## MgO4Ti2 spinel (Fd-3m, cubic)
LDA (VWN) results
remark: doubtful
total magnetic moment per atom: 0.0 μB/atom

## tapiolite FeO6Ta2, spins alternating (001) planes
mBJ results
total magnetic moment per atom: 0.0 μB/atom

## tetragonal Cd2MnO6Ti (P4/mmm, tetragonal)
DFT (r2SCAN) results
total magnetic moment per atom: 0.3 μB/atom

## orthorhombic As3Mn4PPb4 (Pmm2, orthorhombic)
DFT (r2SCAN) results
total magnetic moment per atom: 0.0 μB/atom